rev-vdW-DF2 gives *CH₃OH → *CH₂OH + *H over Ir(111) (remark: not checked against measurements) a reaction energy (each species adsorbed separately) of -0.22 eV.